| Formula | Symmetry | System | Theory | Remark | Upper limit of the stable charge-state range [e] | Minimum stable charge [e] |
|---|---|---|---|---|---|---|
| diamond-cubic Ge | Fd-3m | In on a lattice site paired with interstitial F | HSE06 | shallow levels aren't counted | 0 | -2 |